compound; case; functional; remark; result
porous organosilicate glass (SiCOH) with two methyl groups to three Si (modelled as Si27C18O45H54); reaction Si-CH3 + HF → Si-F + CH4 of one molecule with one Si-CH3 bond, at one 1.84 Å bond picked as typical, with the attacked Si bonded to 3 O and 1 C, and the leaving C to 3 H and 1 Si at angles of 111°, 111° and 111° to the bond, at the transition state; r²SCAN+rVV10; the glass is a bond-switching model; "Bader effective charge of the Si being attacked 3.20 e; Bader charge on the leaving C atom -0.70 e; atoms-in-molecules (AIM) net charge of the molecule's fluorine -0.80 e; q_Bader(transferred H) 0.43 e"
a-SiCN:H with 39 at.% H (modeled as Si36N22C28H54); reaction Si-H + CH3OH → Si-OCH3 + H2 of one molecule with one Si-H bond, at one 1.5 Å bond picked for a low transition state, with the attacked Si bonded to 2 H, 1 N and 1 C, and the leaving H to 1 Si, at the transition state; r²SCAN+rVV10; the glass is a bond-switching model; "Bader effective charge of the Si being attacked 2.87 e; Bader charge on the leaving H atom -0.57 e; atoms-in-molecules (AIM) net charge of the molecule's oxygen -1.29 e; q_Bader(transferred H) 0.52 e"